A Si atom (bonded to 4 O at 1.53 to 1.70 Å; 1.5 Å from the defect's centre; 4.0 Å into the amorphous SiO2 from the interface) at an O dangling bond (backed by one Si) (charge -1; 5.5 Å into the amorphous SiO2 from the interface) in a stack of SiO2 on Si(001) under 1.5% biaxial tension was studied in PBEsol ΔSCF on HSE06 geometries (remark: atoms' shifts narrowly missed their lab check; one small model of the interface; the frozen core made Si's shifts 12% too large in test molecules), where its Si 2p core-level shift relative to the same atom in the defect-free structure equals -2.56 eV, its Si 2p initial-state shift referenced to the same atom without the defect equals -2.46 eV and its final-state (screening) contribution to the Si 2p binding energy shift relative to the same atom in the defect-free structure equals -0.10 eV.
Within r2SCAN-D4/SMD//B3LYP-D4, Ge-H scission by F⁻(aq) (SiGe model cluster: Ge(SiH3)(OH)2-H) (3 further explicit waters, etchant at 1 mol/L, associative path) (remark: this method missed its lab check; no saddle was found, so a constrained structure stands in for it; in ωB97M-V/SMD it lies below a neighboring minimum, so is no barrier from that side) is found to have a Gibbs energy at 25 °C of the second transition state, where the germanium–hydrogen bond breaks, referenced to infinitely separated reactants of 110.6 kJ/mol.
Within ωB97M-V/C-PCM//B3LYP-D4, the oxidation of the Si–Si bond in the silicon cluster model Si(OH)F2–SiH3 by aqueous peracetic acid (3 further explicit waters, etchant at 1 mol/L, multistep oxidation) (remark: this method missed its lab check; the change with temperature is unreliable) is found to have a log₁₀(k_TST/s⁻¹) per bond (80 °C, [etchant] = 1 M) of 1.2.
Within vdW-DF2, EtOH adsorbed on TiN(111), with a full layer of O in the places of the next N (coverage 1.08 per nm², intact) (remark: not checked against measurements; the slab relaxes otherwise than in r2SCAN+rVV10; an idealized termination) is found to have an adsorbate binding energy Eb (more negative = stronger binding) of -1.06 eV.
O impurity at the (10-11) symmetric tilt boundary with [1-210] tilt axis in hexagonal close-packed Ru (one solute atom per 0.66 nm²) was studied in DFT (r2SCAN) (remark: not checked against measurements), where its energy change on moving the solute from an interstitial site in bulk Ru to its most stable site on either fracture surface equals -4.24 eV.
Within DD-PBE0 on HSE06 geometries, the complex formed by a substitutional aluminum atom and a substitutional zinc atom in Si-I (charge 0, spin 1/2, about Cs symmetry, nucleus: Si with 3 Si at 2.34 to 2.37 Å and 1 Al at 2.41 Å, 4.52 Å from the atom with the most spin, mean of 2 alike) (remark: the cell is far too small for this state) is found to have an integrated spin magnetization in the atom's Voronoi volume of 0.021 electrons.
Within rev-vdW-DF2//r2SCAN+rVV10, the reaction O-H* + O-Hf(NMe2)3* → (O)2Hf(NMe2)2* + HNMe2 (later ligand exchange; following O-H* + Hf(NMe2)4 → O-Hf(NMe2)3* + HNMe2; the grafted Hf is bonded to two O and one OH of the surface) on hydroxylated monoclinic HfO2(001) with 7.6×10¹⁴ cm⁻² bridging OH groups (1.06 nm² cell) (remark: r2SCAN+rVV10 missed its lab check on barriers) is found to have an Ea of 0.44 eV, a reverse barrier from the adsorbed products of 1.15 eV and an effective energy barrier including the desorption step (largest climb from any state to any later state) of 1.13 eV.
Within ωB97M-V/C-PCM//B3LYP-D4, Ga–P bond cleavage in Ga(OH)2(H2O)-PH2 (a cluster model of GaP) by OH⁻ in aqueous solution (3 further explicit waters, etchant at 1 mol/L, hydrolysis) (remark: this method missed its lab check; includes the metal's uptake of water; the metal may hold too few waters) is found to have a Gibbs free energy of association of the separated reactants into the reactant complex at 25 °C of -70.5 kJ/mol, a free energy of TS1 (forming Ga-O, breaking Ga-P) relative to isolated reactants at 25 °C of 18.6 kJ/mol, a Gibbs energy of the intermediate relative to the separated reactants (with the bond broken and no new group other than water on the metal, 25 °C) of 4.5 kJ/mol and a Gibbs free energy change from the separated reactants to the product complex at 25 °C of -75.5 kJ/mol.